## monoclinic HfO2 (space group P21/c), interstitial Ti, net spin 0 μB at charge +4 and 1 μB at charge +3
DD-r2SCAN results
remark: the host also self-traps holes; such values missed their lab check
E$_{em}$ for hole capture at q = +3 (vertical, if radiative): 1.07 eV
vertical excitation energy from the VBM to the defect level, initial charge state +4: 3.89 eV